Simulation summary

crystal	system	theory	result
the first intermediate in the aqueous cleavage of the Al-P bond of AlCl2(H2O)-PH2 (a cluster model of AlP) by HBr	3 further explicit waters, etchant at 1 mol/L, its parts already together, a path on which the metal first binds the new group; at this point: with the bond whole and no new group other than water on the metal	ωB97M-V/SMD//B3LYP-D4	Wiberg bond index of the Al–P bond to the leaving group 0.48; IAO charge on the central Al atom 1.09 e; intrinsic atomic orbital (IAO) charge of the departing phosphorus 0.24 e
first intermediate species in the splitting of the Al–P linkage of Al(OH)₂(H₂O)–PH₂ (a molecular cluster model of AlP) by HCl attack in water	3 further explicit waters, etchant at 1 mol/L, its parts already together, a path on which the metal first binds the new group; at this point: with the bond whole and a new group other than water on the metal	ωB97M-V/SMD//B3LYP-D4	Wiberg bond index of the Al–P bond to the leaving group 0.83; IAO charge on the central Al atom 1.19 e; intrinsic atomic orbital (IAO) charge of the departing phosphorus -0.33 e; WBI(Al–Cl, new bond) 0.76